Simulation summary

Q: What does HSE06 hybrid DFT give for HfMo2PtS8 (hafnium molybdenum platinum sulfide) (C2/m)?
A: The DOS near EF (about ±0.4 eV) is 0.345 states/eV per atom.

Q: What does r2SCAN meta-GGA give for TaSbAs (P1)?
A: The DOS near EF (about ±0.4 eV) is 0.125 states/eV per atom and the formation energy referenced to the C2/m phases of TaAs2 and TaSb2 is 36.80 meV atom⁻¹.